[Ga(C3H7NO2)(OH)(H2O)4]2+ cation in aqueous media, octahedral, singlet, ligand bound by 1 carboxyl O, protonated at amine N; ligand, in any protonation state: β-alaninate
functional: B3LYP-D4/C-PCM with no outer waters
highest ν_harm: 3807 cm-1